Calculated properties

When tetragonal ordered Zn0.8Hg0.2O (#87) is calculated with MACE-MPA-0 (machine-learned potential), the formation energy is -1.14 eV per atom.
When InGaAl2Sb4 (P-42m) is calculated with OFR2, the formation energy is -0.19 eV per atom.
When cubic Gd3ScO (#221) is calculated with HSE06 (remark: not the ground state), the formation energy is -1.09 eV per atom.
We ran rVV10 on hexagonal Sc3Rh2In3 (#189) (remark: doubtful: it includes the strain energy of another functional's geometry) and found that its formation energy is -0.63 eV per atom.
We ran HSE06+D3(BJ) on α-arsenic telluride (#12) and found that its formation energy is -0.01 eV per atom. In experiments on it, the formation enthalpy is -0.0781 eV/atom (monoclinic, 298.15 K).
When cubic ZnSc2Au (#225) is calculated with PET-OMAD-S (machine-learned potential), the formation energy is -0.62 eV per atom.
When Ti4Zn (I4/mmm) is calculated with AM05, the formation energy is -0.10 eV per atom.
When tetragonal NbPd (#129) is calculated with MS-PBEl, the formation energy is -0.33 eV per atom.
When cubic CdSc3N (#221) is calculated with PET-OMat-S (machine-learned potential), the formation energy is -1.01 eV per atom.
When triclinic Sr2B2S5 (#1) is calculated with r2SCAN, the formation energy is -1.38 eV per atom.
When HfNi2Si2 (I4/mmm) is calculated with RPA@r2SCAN, the formation energy is -0.66 eV per atom.
We ran HSE06 on monoclinic Ba2Fe2Rh2BiAs3 (#5) and found that its formation energy is -0.38 eV per atom.
When W3Ge4Si2 (C222) is calculated with SCAN (remark: doubtful: it includes the strain energy of another functional's geometry), the formation energy is 0.07 eV per atom.
When monoclinic Hg2Sn2As3Sb (#5) is calculated with PBEsol, the formation energy is 0.02 eV per atom.
When orthorhombic HfNbMo2C4 (#65) is calculated with PBEsol, the formation energy is -0.37 eV per atom.
We ran PET-OMat-S (machine-learned potential) on Pt5Au (P-62m) and found that its formation energy is 0.09 eV per atom.
We ran LDA on orthorhombic Hf6CdAg5 (#35) (remark: doubtful: it includes the strain energy of another functional's geometry) and found that its formation energy is -0.12 eV per atom.
When Mg2Ge2P3N (C2) is calculated with PET-OMAD-S (machine-learned potential), the formation energy is -0.33 eV per atom.
When Ga5N2P2Sb (R3m) is calculated with PBEsol, the formation energy is -0.08 eV per atom.
When trigonal KTlHfF6 (#149) is calculated with LDA, the formation energy is -3.29 eV per atom.
We ran N12 on Ba4SeTe3 (Cmmm) (remark: doubtful: it includes the strain energy of another functional's geometry) and found that its formation energy is -1.69 eV per atom.
We ran rev-vdW-DF2 on orthorhombic Ag3CuAu2Sn2 (#38) (remark: doubtful: it includes the strain energy of another functional's geometry) and found that its formation energy is -0.03 eV per atom.
We ran RPA@PBEsol on tetragonal Zr2CO (#123) (remark: doubtful: it includes the strain energy of another functional's geometry) and found that its formation energy is -1.86 eV per atom.
We ran MS2 on monoclinic Rb2AuAgSe2 (#12) (remark: doubtful: it includes the strain energy of another functional's geometry) and found that its formation energy is -0.69 eV per atom.